DFT results

wurtzite ZnS (P63mc), O on S's site, in the growth that favours it most; r2SCAN with HSE06 band edges; formation energy with Fermi level in mid gap: 0.63 eV
Cd0.758Pb0.242Te (Cm), randomly mixed alloy; r2SCAN+rVV10 (remark: The cell didn't keep the structure that is given, since its atoms moved up to 1.9 Å from their sites and it was strained by 10%, so its values are those of a distorted form); formation energy: -0.44 eV per atom